When the breaking of the Si-O bond in a cluster model of SiO2, Si(OH)3-OSiH3, by aqueous H2O2 along a pathway that preserves the latter's O-O bond (extra explicit waters: 3, etchant: 1 M, mechanism: associative) is calculated with ωB97M-V/C-PCM//B3LYP-D4 (remark: this method missed its lab check; the change with temperature is unreliable), the log10 of the pseudo-first-order Eyring rate constant per bond in s⁻¹ at 80 °C and 1 mol/L etchant is -1.7.
When Si–N bond cleavage in the silicon nitride cluster model Si(NHSiH3)2F-NHSiH3 by HF with H3PO4 in aqueous solution (3 extra explicit H2O, [preassociated etchant] = 1 M, associative mechanism) is calculated with ωB97M-V/C-PCM//B3LYP-D4 (remark: this method missed its lab check; the change with temperature is unreliable; ωB97M-V's Si-N barriers are far below those from measured etch rates), the log10 of the pseudo-first-order Eyring rate constant per bond in s⁻¹ at 80 °C and 1 mol/L preassociated etchant is 3.9 and the log10 of the pseudo-first-order Eyring rate constant per bond in s⁻¹ at 160 °C and 1 mol/L preassociated etchant is 3.8.
When the aqueous oxidation of the Si-H bond of Si(NH2)3-H (a cluster model of hydrogen-rich nitride or polysilazane) by HO2⁻ (reactants plus 3 explicit H2O, etchant conc. 1 M, multistep oxidative route) is calculated with DLPNO-CCSD(T)/CBS//B3LYP-D4 plus ωB97M-V/SMD solvation (remark: this method missed its lab check; the change with temperature is unreliable), the log10 of the pseudo-first-order Eyring rate constant per bond in s⁻¹ at 80 °C and 1 mol/L etchant is 3.9.
We ran LC-ωPBE-D3(BJ)/SMD//B3LYP-D4 on the aqueous cleavage of the Si-O bond of Si(CH2NH2)(OH)2-OSiH3 (a cluster model of a low-k film or a silane's monolayer) by F⁻ (extra explicit waters: 3, etchant: 1 M, mechanism: associative) (remark: this method missed its lab check; the change with temperature is unreliable) and found that its log10 of the pseudo-first-order Eyring rate constant per bond in s⁻¹ at 80 °C and 1 mol/L etchant is 3.9.